DFT results

1. B2AsP (P-4m2): r²SCAN crystal density 4.19 g/cc, decomposition energy ΔE_d (compound minus competing phases) 31 meV atom⁻¹, crystal binding energy relative to isolated atoms 4.92 eV/atom
2. W3AlSi (P4/nmm): r²SCAN crystal density 13.50 g/cc, decomposition energy ΔE_d (compound minus competing phases) 61 meV atom⁻¹, crystal binding energy relative to isolated atoms 6.53 eV/atom, Fermi-level density of states 0.36 per eV per atom
3. In4SbAs3 (Pmn21), (210) surface: r²SCAN specific surface energy 0.45 J m⁻²
4. La2EuO2 (I4/mmm): r²SCAN volume 30.8 Å^3/atom
5. Sr3SnSe4 (Cmmm): HSE06 calculated minimum direct band gap 2.45 eV, calculated band gap including spin-orbit coupling 2.40 eV
6. Mg2Sc2Zr6C3N7 (Cmmm): LDA bulk modulus B_0 239 GPa
7. MoGa3Al12Sb15P (R3m): r2SCAN+rVV10 crystal density 4.53 g/cc, decomposition energy ΔE_d (compound minus competing phases) 102 meV atom⁻¹, crystal binding energy relative to isolated atoms 3.45 eV/atom
8. Rb3NbTeS3 (P1): r²SCAN electronic contribution to the dielectric constant from r2SCAN 3.89
9. Co2ZrGe (Pnma): r²SCAN maximum local moment m_max 1.27 Bohr magnetons, net magnetization 0.00 T, Fermi-level spin polarization magnitude 0.00 %, energetic preference for ferromagnetism over the lowest-lying alternative ordering -51 meV per magnetic atom
10. Mo2SbAs3Te4 (P3m1): r2SCAN+rVV10 magnetization M 0.00 μB/atom
11. Gd4Cu2O (102) surface (I4/mmm): r²SCAN specific surface energy 1.03 J m⁻²
12. KBaPdTaO6 (110) surface (Pnnm): r2SCAN+rVV10 (remark: may be polar) specific surface energy 1.65 J m⁻²
13. CoSc2O4 (Pnma): r2SCAN+U magnetization M 0.00 μB/atom
14. In2W3O12 (Ia-3d): r²SCAN bulk modulus B_0 43 GPa
15. Co2VIn (Fm-3m): r²SCAN volume 13.3 Å^3/atom
16. Fe7Ga3 (C2/m), (510) surface: r²SCAN workfunction 4.68 eV